First-principles data

When an O atom (neighbours Ga at 1.85 Å (which has 5 O), Ga at 1.87 Å (5 O), In at 2.21 Å (5 O)) in amorphous In-Ga-Zn oxide (In:Ga:Zn = 2:3:1) (defect-free, quenched sample 8) is calculated with LAK ΔSCF on r2SCAN geometries (remark: not checked against measurements; a learned potential made the glass), the oxygen 1s core-level binding energy minus its mean value in the film without defects is -0.12 eV. We ran r2SCAN on an H atom (of a hydroxyl; nearest O at 0.998 and 1.78 Å; its O has Ga at 1.88 Å (which has 4 O), Ga at 1.89 Å (4 O)) at an O vacancy holding two H (charge +2; as one H on metal and a hydroxyl; the missing O was bonded to 2 Ga and 2 Zn; nearest metals Ga at 1.9 Å, Zn at 1.9 Å, Ga at 2.4 Å, Zn at 2.5 Å and Zn at 3.3 Å) in amorphous Ga-Zn oxide (Ga:Zn = 2:1) (remark: such values missed their lab check, which had only other elements; a learned potential made the glass) and found that its electric quadrupole coupling constant C_Q of the ²H nucleus is 0.200 MHz and its quadrupolar asymmetry parameter ηQ is 0.10. We ran r2SCAN on an Be atom dissolved interstitially in amorphous Ru₇₀Ta₃₀ (seeded in the largest open-volume sites and relaxed, site-averaged) (remark: a learned potential made the glass) and found that its magnetic moment of Be at rest is 0 Bohr magnetons and its relaxed NN distance around Be is 2.23 Å. When a Pt(Sc) center in ordered Sc₀.₁₂₅Al₀.₈₇₅N in Cm (chemically ordered alloy) is calculated with DD-RSH-CAM, the zero-phonon transition energy for hole capture by the q = -1 defect is 3.57 eV, the relaxation energy for hole capture in charge state -1 is 0.80 eV, the average phonon energy for hole capture in charge state -1 is 63 meV, the lower bound on the HR factor for hole capture at charge -1 is 12.7, the classical hole capture barrier from the configuration coordinate diagram (initial charge -1) is 2.40 eV and the luminescence band maximum for radiative capture of a hole by the defect with charge -1 is 2.77 eV. We ran rev-vdW-DF2 on Hf in place of one Co atom 3.8 Å below the Co/Si-terminated CoSi2(110) surface (Hf relaxes off the site) (remark: this method missed its lab check on pure metals) and found that its reaction energy for substituting Hf for Co, consuming solid Hf and forming ferromagnetic solid Co is 2.35 eV. When atomic I adsorbed on Co/Si-terminated CoSi(100) precovered with 4.3 PF3 per nm² (1.17 nm² cell) is calculated with optB88-vdW//rev-vdW-DF2 (remark: the same calculation in rev-vdW-DF2 missed its lab check on clean surfaces), the binding energy to the surface (negative if bound) is -2.58 eV and the coverage-induced change in adsorption energy from the clean surface (positive if weaker) is 0.11 eV. We ran RPBE//rev-vdW-DF2 on the reaction Sc(Me-amd)Cp2* → Sc(CH3NC(CH3)NCH2)Cp2* + H* on Al/Sc-terminated Al3Sc(111) precovered with 6.9 CH3 per nm² (2.03 nm² cell, Me-amd: N,N'-dimethylacetamidinate) (remark: it binds differently on the clean surface) and found that its ΔEa,app (covered − clean), with gas-phase reference states is 1.21 eV. When an ordered monolayer of the phosphonic acid C8H19O3P (R-PO(OH)2 → RPO3* + H2, R = octyl) on clean Ta(110) (3.72 molecules/nm², 2 per cell) is calculated with optB88-vdW on rev-vdW-DF2 geometries (remark: not checked against measurements), the average reaction energy per adsorbate (uncoated surface and gas as reference, negative = favourable) is -5.00 eV. We ran r2SCAN+rVV10 on the reaction Se-Se + HF → Se-F + H-Se of one molecule with one Se-Se bond in non-crystalline As₂Se₃ (one 2.33 Å bond taken as representative, with the attacked Se bonded to 1 Se and 1 As and the leaving Se bonded to 1 Se and 1 As at an angle of 103° to the bond) (remark: this method missed its lab check on reaction energies; a learned potential made the glass) and found that its ΔrE relative to the infinitely separated molecule and glass, negative if exoergic is 1.42 eV. When the aqueous cleavage of the Si-O bond of SiF3-OSiH3 (a cluster model of SiO2) by water (6 further explicit waters, in pure water, associative path) is calculated with LC-ωPBE-D3(BJ)/SMD//B3LYP-D4 (remark: this method missed its lab check; no saddle was found, so a constrained structure stands in for it), the ΔG‡(TS1) vs. separated reactants (Si–O formation, 25 °C) is 25.3 kJ mol⁻¹ and the G(TS3) − G(separated reactants) at 25 °C for Si–O bond breaking with 2 H transfers is 27.1 kJ mol⁻¹. We ran HSE06 on r2SCAN geometries on an O atom (neighbours In at 2.02 Å (which has 4 O), In at 2.10 Å (5 O), In at 2.12 Å (6 O); 3.16 Å from the defect) at an O vacancy (charge +2; the missing O was bonded to 2 In and 1 Ga; nearest metals Ga at 2.1 Å, In at 2.5 Å, In at 2.7 Å, In at 3.1 Å and In at 3.2 Å) in amorphous InGaO_x (In/Ga = 3/1) (remark: such values missed their lab check; a learned potential made the glass) and found that its oxygen-17 quadrupolar coupling C_Q is 3.63 MHz and its quadrupolar asymmetry parameter ηQ is 0.70. When the gas-phase ligand-exchange reaction RuOF₄ + TiCl₄ → RuOClF₃ + TiCl₃F is calculated with transition-state theory with Eckart tunneling on r2SCAN-D4//ωB97X-D3(BJ) (remark: not checked against measurements), the log10 k_HPL at 100 °C (k in cm³/molecule/s) is -15.1, the log10 k_HPL at 200 °C (k in cm³/molecule/s) is -14.9, the log10 k_HPL at 300 °C (k in cm³/molecule/s) is -14.8 and the log10 k_HPL at 400 °C (k in cm³/molecule/s) is -14.7. When Mg on C's site next to interstitial H in C in Fd-3m (charge 0, spin 1/2, about Cs symmetry, nucleus: C with 4 C at 1.46 to 1.56 Å, 1.46 Å from the atom with the most spin, mean of 2 alike) is calculated with HSE06, the smallest-magnitude principal value of the ¹³C hyperfine tensor is -9.22 MHz, the ¹³C hyperfine tensor eigenvalue with the second-largest absolute value is -12.7 MHz, the ¹³C hyperfine principal value Azz (largest in magnitude) is -14.0 MHz and the core spin-polarisation contribution to the ¹³C Fermi contact term is 0.41 MHz. We ran HSE06 on r2SCAN geometries on a hydroxyl's O at interstitial H (charge +1) in amorphous 1:3:2 indium-gallium-zinc oxide (remark: such values missed their lab check; a learned potential made the glass; some sites include a lasting rearrangement of the glass) and found that its absolute value of C_Q(¹⁷O), averaged over the 3 sites with 1 Ga + 2 Zn coordination is 4.20 MHz, its absolute value of C_Q(¹⁷O), averaged over the 6 sites with 1 In + 1 Ga coordination is 6.42 MHz, its mean ¹⁷O abs(C_Q), 4 sites bonded to 1 In, 1 Ga and 1 Zn is 5.84 MHz, its absolute value of C_Q(¹⁷O), averaged over the 3 sites with 1 In + 1 Zn coordination is 5.91 MHz and its absolute value of C_Q(¹⁷O), averaged over the 5 sites with 1 In + 2 Zn coordination is 5.23 MHz. When CdTe (F-43m) with Na on 1.56% of the Cd sites (2.3×10²⁰ cm⁻³) (periodic array of neutral dopants, at the undoped r2SCAN+rVV10 lattice, no spin-orbit coupling) is calculated with TASK on r2SCAN geometries (remark: the same calculation in HSE06 missed its lab check), the calculated band-gap change ΔEg for jellium hole doping of the pure host to the same carrier concentration is 0.008 eV, the increase in the optical gap ΔEg,opt (undoped host, equal hole density in jellium) is 0.169 eV, the optical mass of the pristine host at the same hole density with compensating jellium is 0.605 m_e and the unscreened free-carrier plasma energy of the dopant-free host under p-type jellium doping to the same carrier concentration is 0.718 eV. When hydroxylated MgO(111) with 9.8 of its 13.1 bridging OH groups per nm² replaced by Br (in-plane supercell area: 0.92 nm2) is calculated with RPBE//r2SCAN+rVV10 (remark: a rebuilt layer, which a real surface needn't reach), the change in the vacuum level from the unmodified surface, with potentials aligned deep in the slab is 4.16 eV.